First-principles data

aluminum zirconium nitride (AlZr6N4) (Cmcm) by r²SCAN → shear modulus 113 GPa, Young's modulus 282 GPa